Simulation summary

According to r²SCAN, BeHg3S4 [I-42m] (under biaxial strain of +1% in the (001) plane, other dimensions fixed) (remark: without LO-TO splitting) has a highest-frequency Γ mode without LO–TO splitting of 470 cm⁻¹.